Calculated properties

crystal  symmetry  system  expt.  functional  result
WO5P  Pna21, orthorhombic  -  -  r2SCAN+U  density 4.99 g/cm³; energy above competing phases 6 meV/atom
HgGeTe  P3m1, trigonal  -  -  G0W0@r2SCAN  narrowing of the bands at the Fermi level by G0W0 from r2SCAN -4 %; occupied bandwidth by G0W0 from r2SCAN 5.85 eV; quasiparticle weight Z at the Fermi level by G0W0 from r2SCAN 0.736
Zn2GeSe4(100) surface  I-42m, tetragonal  -  -  r²SCAN  surface energy 0.38 J/m2
CdCu2GeTe3Se  Cm, monoclinic  -  -  HSE  theoretical least direct gap 0.73 eV; density 5.85 g/cm³; energy above competing phases 10 meV/atom
Ti4MgN5  C2/m, monoclinic  -  -  r²SCAN  phonon-limited resistivity at 300 K along the best direction in r2SCAN 32.79 μΩ cm; ratio of the highest to the lowest resistivity by direction in r2SCAN 1.35; phonon-limited resistivity at 77 K by Ziman's formula in r2SCAN 2.93 μΩ cm; rise of the phonon-limited resistivity with temperature at 300 K in r2SCAN 0.442 % per K; Drude lifetime of the electrons at 300 K in r2SCAN 5.8 fs; plasma energy in r2SCAN 4.68 eV
OsTb3B7  Cmcm, orthorhombic  -  -  r²SCAN  energy of formation -0.69 eV/atom
ordered GaSb0.125P0.875(100) surface  F-43m, cubic  -  -  r²SCAN  surface energy 1.00 J/m2
WLaBaKO6  F-43m, cubic  -  -  HSE  theoretical least direct gap 3.98 eV
Cu3Li2(001) surface  I4/mmm, tetragonal  -  -  r²SCAN  surface energy 0.83 J/m2
coesite (SiO2)  C2/c  -  Grüneisen parameter = 0.41 (coesite); SiO2 (amorphous): linear thermal expansion coefficient = 0.5 10⁻⁶/K (298 K)  PBEsol, quasi-harmonic to first order  mean linear thermal expansion at 300 K by PBEsol 0.8 10⁻⁶/K; mean linear thermal expansion from 300 to 1000 K by PBEsol 2.2 10⁻⁶/K; mean Grüneisen parameter at 300 K by PBEsol 0.10; thermal pressure coefficient at 300 K by PBEsol 0.21 MPa/K
ScTi9N9  P-1  -  -  r²SCAN  ratio of the second-greatest to the greatest of the three principal plasma energies 0.92; share of sunlight that a flat surface absorbs 33 %; transmittance of daylight through a film 10 nm thick 39 %; plasmonic quality −ε1/ε2 at 633 nm 0.90; reflectance at 633 nm 67 %; contrast of the reflectance between polarisations at 633 nm 4 points
ZnCa4O5  R-3m, rhombohedral  temperature: 300  -  Boltzmann equation in PET-MAD, on a structure that the potential relaxed and DFT didn't  share of the lattice thermal conductivity that is tunnelling between modes at 300 K by the Boltzmann equation in a learned potential 25.00 %; share of the heat-carrying phonons' scattering that is by four-phonon collisions at 300 K by the Boltzmann equation in a learned potential 18.0 %; free path beyond which half of the heat is carried at 300 K by the Boltzmann equation in a learned potential 2.0 nm; lattice thermal conductivity along a at 300 K by the Boltzmann equation in a learned potential 3.29 W/(m K); lattice thermal conductivity along b at 300 K by the Boltzmann equation in a learned potential 3.29 W/(m K); lattice thermal conductivity along c at 300 K by the Boltzmann equation in a learned potential 1.60 W/(m K)
Sc4ZrN5  Immm  (010) surface  -  r²SCAN  work function 2.37 eV
Ga2Ca3P4  C2/c, monoclinic  -  -  BSE on r2SCAN  linear dichroism of the P K edge 0.12 Mb; depth of the P K edge's first peak under the conduction band by the Bethe-Salpeter equation -2.9 eV
GaSm3O6  Cmc21, orthorhombic  -  -  r2SCAN, of the electrons alone, at long wavelengths  birefringence 0.034; refractive index 1.991
GaMg6Ge2  P-62m, hexagonal  -  -  r2SCAN+rVV10  density 3.36 g/cm³; energy above competing phases 76 meV/atom; cohesive energy 2.66 eV/atom; states at Fermi level 0.21 per eV per atom